fluorine interstitial close to the amorphous Al₂O₃/amorphous InGaZn₄O₇ interface, interface 1, 7.0 Å inside the a-InGaZn₄O₇, the +1 charge state binding to 1 In and 1 Zn, the -1 state to 1 In and 1 Zn by HSE06 (remark: one site in one model; a metastable level; the glass itself may hold the carrier; this method missed its lab check; includes rebonding) -> vertical trap level ET − EV(a-InGaZn₄O₇) for charge 0 → -1 2.44 eV, structural relaxation energy after vertical charging, q = 0 to q = -1 1.55 eV, offset ΔQ of the potential energy minima in the configuration coordinate diagram, 0/-1 6.2 amu^½ Å
chlorine interstitial close to the amorphous HfO₂/amorphous InGaZn₄O₇ interface, 3.2 Å into the amorphous InGaZn4O7 from interface 2, bonded to 3 Hf + 1 In + 1 Zn at charge +3, bonded to 2 Zn at charge -1 by HSE06 (remark: one site in one model; a metastable level; this method missed its lab check; includes rebonding) -> vertical trap level ET − EV(a-InGaZn₄O₇) for charge 0 → -1 3.05 eV, structural relaxation energy after vertical charging, q = 0 to q = -1 1.62 eV, offset ΔQ of the potential energy minima in the configuration coordinate diagram, 0/-1 13.5 amu^½ Å